First-principles data

CsCuMgTe$_2$ (No. 119), element: Cu by r2SCAN+rVV10, harmonic => square root of the one-axis MSD of copper atoms at 298 K calculated with the r²SCAN functional 0.168 Å